Calculated properties

formula  symmetry  case  method  remark  result
V<sub>2</sub>RhC  P6<sub>3</sub>/mmc, hexagonal  -  DFT-HSE06  -  DOS near E<sub>F</sub> (about ±0.4 eV) 0.543 states/eV per atom
Ta<sub>4</sub>NbVN<sub>6</sub>  P-6, hexagonal  neutral Ta vacancy (Vac<sub>Ta</sub>) (site 1 of 3), 36 atoms per supercell  DFT-HSE06  -  DOS near E<sub>F</sub> (about ±0.4 eV) 0.188 states/eV per atom
Ta<sub>4</sub>FeP  P4/mcc, tetragonal  neutral P on the Fe site (PFe), 24 atoms per supercell  DFT-PBEsol  -  DOS near E<sub>F</sub> (about ±0.4 eV) 0.754 states/eV per atom
ZnGeSe  P3m1, trigonal  -  DFT-HSE06  -  DOS near E<sub>F</sub> (about ±0.4 eV) 0.311 states/eV per atom
CrB-type NbB  Cmcm, orthorhombic  Pt-for-Nb substitution (PtNb), 1 in every 14 substituted  DFT-HSE06  -  DOS near E<sub>F</sub> (about ±0.4 eV) 0.243 states/eV per atom
LaPd5Ag2  C2/m  Au substituting for Pd (next to 4 Ag, 2 La and 6 Pd), 1 in 20  WC  -  DOS near E<sub>F</sub> (about ±0.4 eV) 0.278 states/eV per atom
VW<sub>4</sub>CN<sub>4</sub>  P3m1, trigonal  -  rev-vdW-DF2  -  DOS near E<sub>F</sub> (about ±0.4 eV) 0.414 states/eV per atom
HfTiGe  P31m  -  HSE12s  -  DOS near E<sub>F</sub> (about ±0.4 eV) 0.441 states/eV per atom
MAX-phase V<sub>2</sub>GaC  -  Au-for-vanadium substitution (Au<sub>V</sub>), 1 in every 16 substituted  DFT-PBEsol  -  DOS near E<sub>F</sub> (about ±0.4 eV) 0.596 states/eV per atom
NbPt<sub>2</sub>  Immm, orthorhombic  Au-for-Pt substitution (AuPt), 1 in every 18 substituted  DFT-r2SCAN  -  DOS near E<sub>F</sub> (about ±0.4 eV) 0.527 states/eV per atom
Ti<sub>2</sub>Co<sub>3</sub>NiGe<sub>4</sub>  C222, orthorhombic  -  DFT-PBEsol  -  DOS near E<sub>F</sub> (about ±0.4 eV) 0.829 states/eV per atom
LuIrAl  P-62m  Sn substituting for Al, 11.1% Sn  DFT-HSE06  -  DOS near E<sub>F</sub> (about ±0.4 eV) 0.394 states/eV per atom
La<sub>6</sub>CO<sub>5</sub>  C2/m, monoclinic  -  r2SCAN+rVV10  -  DOS near E<sub>F</sub> (about ±0.4 eV) 0.361 states/eV per atom
Mg2MnIr5B2  P4/mbm  neutral Mn-on-Mg antisite, 40-atom cell  DFT-HSE06  not the ground state  DOS near E<sub>F</sub> (about ±0.4 eV) 0.255 states/eV per atom; spin polarization ratio near the Fermi energy 9.03 %; total magnetic moment per cell 20.31 μB; largest atomic spin magnetic moment 4.334 μB
Sc<sub>4</sub>AsPSb<sub>2</sub>  P4/mmm, tetragonal  -  DFT-r2SCAN  -  DOS near E<sub>F</sub> (about ±0.4 eV) 0.133 states/eV per atom; formation energy referenced to the P4/mmm phases of Sc<sub>2</sub>AsSb and Sc<sub>2</sub>PSb 1.807 meV per atom
BaIr<sub>2</sub>BP  I4mm, tetragonal  C-for-B substitution (CB), 1 in every 5 substituted  vdW-DF-C09  -  DOS near E<sub>F</sub> (about ±0.4 eV) 0.282 states/eV per atom